First-principles data

When Al5PSbAs3 in Cm is calculated with PET-OMat-S (machine-learned potential), the polycrystalline P-wave velocity is 5.754 km/s, the S-wave velocity of the polycrystalline material is 3.307 km/s and the Debye temperature from elastic constants is 378.3 K.

We ran PET-OMat-S (machine-learned potential) on ordered Ta0.5Nb0.5Bi in Imm2 and found that its mean atomic volume is 23 Å³/atom.

We ran DFT-LDA on NiCu5 in C2/m (remark: doubtful: it includes the strain energy of another functional's geometry) and found that its E_form is 0.0 eV atom⁻¹.

When NaNCO(11-20) in R3m (5.2 Å thick) is calculated with LAK (remark: doubtful: it includes the strain energy of another functional's geometry), the E_surf is 0.3 J m⁻².

When Sn substituting for Bi in BiRuO3 in R3c (1 in 6) is calculated with revTPSS (remark: doubtful: it includes the strain energy of another functional's geometry), the substitution energy is -0.5 eV.

We ran DFT-LDA on the neutral H interstitial (H(i)) in TaMoSe4 in P-6m2 (24 atoms per supercell) and found that its electronic DOS in a window of about ±0.4 eV centered on the Fermi energy is 0.271 states/eV per atom.

When the (11-20) surface of Zr2CSe in R-3m (6.9 Å film) is calculated with GGA-PBE, the work function Φ is 3.4 eV.

We ran r2SCAN+rVV10 on the (110) surface of ScGaAl2P4 in P4/mmm (10.3 Å film) and found that its E_surf is 0.7 J m⁻².